DFT results

A sheet of Ga<sub>4</sub>Al<sub>2</sub>Se<sub>5</sub>S was studied in PBE0@PBE (remark: doubtful), where its ionization energy equals 6.84 eV.